Calculated properties

CoRu3Sc4 (I4/mmm), V_Sc^0, simulation box of 32 atoms by HSE06 => density of states within about 0.4 eV of the Fermi level 0.515 states/eV per atom
Cu2Yb (P63/mmc), Mn_Cu (site 1 of 2), on 1 of 24 sublattice sites by r²SCAN+SOC (remark: doubtful) => density of states within about 0.4 eV of the Fermi level 0.488 states/eV per atom
YLa2Mg (I-4m2), V_La^0 (site 1 of 2), simulation box of 36 atoms by HSE06 => density of states within about 0.4 eV of the Fermi level 1.199 states/eV per atom
Hf3NiSi3 (C2/m) by PBEsol => density of states within about 0.4 eV of the Fermi level 0.439 states/eV per atom
Sn2Ru (I4/mcm), Pb_Ru, on 1 of 8 sublattice sites by PBEsol => density of states within about 0.4 eV of the Fermi level 0.503 states/eV per atom
TaW3Mo4 (Pmmm), Re substituting for W (site 2 of 2), 1 in 12 by r²SCAN+SOC => density of states within about 0.4 eV of the Fermi level 0.438 states/eV per atom
Pd2Pt9Sb (P4/mmm), V_Pd^0, simulation box of 24 atoms by r²SCAN+D3(BJ)-ATM+SOC => density of states within about 0.4 eV of the Fermi level 1.002 states/eV per atom
UIr2 (Fd-3m), Zr substituting for U, 1 in 8 by HISS => density of states within about 0.4 eV of the Fermi level 0.690 states/eV per atom, spin polarisation near the Fermi level 17.97 %, largest spin moment on one atom 2.349 μB
ZrSc3N4 (Pm-3m) by LDA => density of states within about 0.4 eV of the Fermi level 0.153 states/eV per atom
Hf3Ge2 (P4/mbm) by LDA => density of states within about 0.4 eV of the Fermi level 0.677 states/eV per atom
SnInCu (R-3m), V_Cu^0, simulation box of 24 atoms by r²SCAN+rVV10+SOC => density of states within about 0.4 eV of the Fermi level 0.376 states/eV per atom
WC-type ruthenium monoboride, Mo_Ru, on 1 of 18 sublattice sites by HISS => density of states within about 0.4 eV of the Fermi level 0.171 states/eV per atom
Zr2Si (I4/mcm), Ti substituting for Si, 1 in 8 by PBEsol => density of states within about 0.4 eV of the Fermi level 0.770 states/eV per atom
Ga5AlAuLa (P4mm) by PBEsol => density of states within about 0.4 eV of the Fermi level 0.285 states/eV per atom, energy of mixing from LaAuGa6 and LaAuAl6 in the P4/mmm structure 26.18 meV/atom
Heusler MnCo2Si (Fm-3m), Ge substituting for Mn, 1 in 8 by PBEsol => density of states within about 0.4 eV of the Fermi level 0.385 states/eV per atom, spin polarisation near the Fermi level 50.00 %, net spin moment of the cell 37 μB, largest spin moment on one atom 2.970 μB
Sc8C3Se4O (R-3m), V_Sc^0 (next to 3 C), simulation box of 32 atoms by r2SCAN => density of states within about 0.4 eV of the Fermi level 0.162 states/eV per atom
SrAu2In (R-3m), Mg substituting for In, 1 in 8 by r²SCAN+SOC => density of states within about 0.4 eV of the Fermi level 0.441 states/eV per atom
Mo3WS2Te6 (Pm) by mBEEF => density of states within about 0.4 eV of the Fermi level 0.297 states/eV per atom
Si5C (Cm), Sb_Si (site 3 of 10), on 1 of 30 sublattice sites by r2SCAN => density of states within about 0.4 eV of the Fermi level 0.110 states/eV per atom
Zr2Hf3N5 (I4/mmm), O_N (next to 1 Hf and 5 Zr), on 1 of 25 sublattice sites by BEEF-vdW => density of states within about 0.4 eV of the Fermi level 0.329 states/eV per atom
Fe2B3 (P63/mmc), Ni substituting for Fe, 25% Ni by LDA => density of states within about 0.4 eV of the Fermi level 0.413 states/eV per atom
InSc2Se (P63/mmc), Pb_In, on 1 of 8 sublattice sites by r²SCAN+rVV10 => density of states within about 0.4 eV of the Fermi level 0.528 states/eV per atom
HfPtPd2 (P4/mmm), neutral Hf-on-Pt antisite, 32-atom cell by HSE06 (remark: doubtful: the average over energy may be far from the value at the Fermi level itself, and can even change the other way) => density of states within about 0.4 eV of the Fermi level 0.254 states/eV per atom
InCuLu (P31m), Zr_Lu, on 1 of 9 sublattice sites by LDA => density of states within about 0.4 eV of the Fermi level 0.433 states/eV per atom